PBE+D3(BJ) gives SeS [C2] (remark: doubtful: the cell and its end members may not have kept one structure) a ΔH_mix from the P3121 end members Se and S of 41.47 meV atom⁻¹.